Calculated properties

Q: What does HISS give for a (10$\bar{1}$0) thin film of BaCa$_{3}$Pd (roughly 14 angstroms thick, using the ordered phase's crystallographic axes, outermost barium atoms replaced by europium)?
A: The work function is 2.76 eV.

Q: What does HSE give for the (110) surface of TiRhCu in I4mm (11.1 Å film)?
A: The work function is 4.30 eV.

Task: estimate the HSE result for the (11$\bar{2}$0) Ti$_{3}$CoS$_{6}$ surface in R$\bar{3}$, no. 148 (11.5 Å thick).
Answer: work function 5.26 eV

Q: What does r²SCAN give for the (11$\bar{2}$0) Co$_{2}$AuCu$_{3}$Sn$_{6}$ surface in P312, no. 149 (7.0 Å thick)?
A: The work function is 4.29 eV.

Task: estimate the r²SCAN result for the (11$\bar{2}$0) NiAs-type scandium monotelluride surface (10.1 Å thick).
Answer: work function 3.34 eV

Task: estimate the PBEsol+SOC result for the (11$\bar{2}$0) CoPtNiAl surface in R3m, no. 160 (4.0 Å thick).
Answer: work function 4.61 eV

Q: What does optPBE-vdW give for the (11$\bar{2}$0) Ga$_{3}$B$_{2}$NP$_{4}$ surface in R3m, no. 160 (5.2 Å thick)?
A: The work function is 5.43 eV.

Q: What does PBEsol+SOC give for a (0001) thin film of NbAu$_{4}$ (~12 Å thick ({111} of the parent cubic lattice))?
A: The work function is 5.13 eV.